Computed values

PBE gives CuSe₂S₇ (C2, No. 5) (spin polarization neglected) a calculated minimum direct band gap of 1.28 eV.
r2SCAN gives Pd₂Li₇As₃ (P3m1, No. 156) a D_calc of 4.84 g/cc, a formation energy ΔE_cp relative to the most competing phases of 23 meV/atom, an atomisation energy per atom of 3.03 eV per atom and a DOS at E_F of 0.25 per eV per atom.
PBE predicts that MoNi8 (I4/mmm) has a D_calc of 9.23 g/cc, a formation energy ΔE_cp relative to the most competing phases of -2 meV/atom, an atomisation energy per atom of 4.98 eV per atom and a DOS at E_F of 1.25 per eV per atom.
HSE06 predicts that UBi₂O₆ (P3̄m1, No. 164) has a calculated VBM–CBM gap of 2.63 eV.